2H-NbSe₂ was studied in HISS, where its mean density of states in a window of roughly ±0.2 eV centred on EF equals 0.747 states/eV per atom. orthorhombic Cu₂NaPSe₂S₂ (Fmm2, No. 42) was studied in r2SCAN, where its atomic volume equals 20 Å3/atom. Within r2SCAN, SrMgInZn (R3m) is found to have an enthalpy of formation of -0.3 eV atom⁻¹. Within LDA, tetragonal Al₄Ba₂Si₃Ge (P4̄m2, No. 115) is found to have a mean density of states in a window of roughly ±0.2 eV centred on EF of 0.367 states/eV per atom.